Calculated properties

B3LYP-D4/C-PCM with 12 explicit outer waters gives aqueous [Ru(C2H3O2)3(H2O)3] (octahedral, doublet, ligand bound by 3 carboxyl O; ligand, in any protonation state: acetate) a mean Ru–O_carboxyl distance of 2.044 Å, a mean ruthenium–oxygen distance for inner-sphere water ligands of 2.069 Å, a number of hydrogen bonds donated to outer-sphere water molecules of 3 and a n_HB accepted from outer-shell waters of 6.